First-principles data

When a sheet of WSSe in P-3m1 (1 layer) is calculated with PBE+D3(BJ) (remark: doubtful), the E_vac − E_VBM is 5.7 eV.
We ran PBEsol+D3 on the (110) surface of orthorhombic tridymite (SiO2) in C2221 (13.2 Å film) and found that its E_vac − E_VBM is 6.2 eV. In experiments on SiO2 (amorphous), the ionisation energy is 9.4 eV.
When the MgBi₂TiO₆ (112̄0) surface in R3̄, rhombohedral (slab thickness = 11.3 Å) is calculated with PBE+rVV10L, the E_vac − E_VBM is 5.7 eV.
We ran LDA on the Cd₃SSeTe (0 1 0) surface in Cm, monoclinic (slab thickness = 6.6 Å) and found that its E_vac − E_VBM is 5.7 eV.
When the delafossite CuInO₂ (112̄0) surface in R3̄m, rhombohedral (slab thickness = 8.4 Å) is calculated with PBE+D3, the E_vac − E_VBM is 4.6 eV.
When an atomically thin sheet of Janus SnSSe (2 ML) is calculated with r2SCAN+D3(BJ) (remark: doubtful), the E_vac − E_VBM is 6.2 eV.
When the (11-20) surface of delafossite LaCuO2 in R-3m (7.7 Å film) is calculated with GGA-PBE, the E_vac − E_VBM is 3.7 eV.
We ran RPBE on the rutile HfO₂ (0 0 1) surface (slab thickness = 8.0 Å) and found that its E_vac − E_VBM is 5.0 eV.
When the Ga₂AlSb₃ (1 0 0) surface in Imm2, orthorhombic (slab thickness = 8.8 Å) is calculated with GGA-PBE, the E_vac − E_VBM is 4.6 eV.
When the (10-10) surface of wurtzite CdTe in P63mc (15.8 Å film) is calculated with MS2, the E_vac − E_VBM is 5.4 eV. As measured, CdTe (F-43m) has an ionisation energy of 5.8 eV.
When the ordered Mg₀.₂₅Zn₀.₇₅O (0 1 0) surface in Cm, monoclinic (slab thickness = 8.1 Å) is calculated with RPBE, the E_vac − E_VBM is 5.4 eV.
When the CaCdZnSb₂ (112̄0) surface in P3m1, trigonal (slab thickness = 4.5 Å) is calculated with GGA-PBEsol, the E_vac − E_VBM is 4.7 eV.
When the (010) surface of InGaAl2N4 in Cm (8.1 Å film) is calculated with PBE+D3(BJ), the E_vac − E_VBM is 5.5 eV.
We ran HSE06 on the Pb₂SnSe₂Te (1 0 0) surface in Imm2, orthorhombic (slab thickness = 4.4 Å) and found that its E_vac − E_VBM is 4.8 eV.
We ran r²SCAN on the La₄Y₂O₉ (0 0 1) surface in C2/m, monoclinic (slab thickness = 8.8 Å) and found that its E_vac − E_VBM is 5.1 eV.
When the Ga₃P₂As (112̄0) surface in P3m1, trigonal (slab thickness = 7.8 Å) is calculated with r²SCAN, the E_vac − E_VBM is 5.5 eV.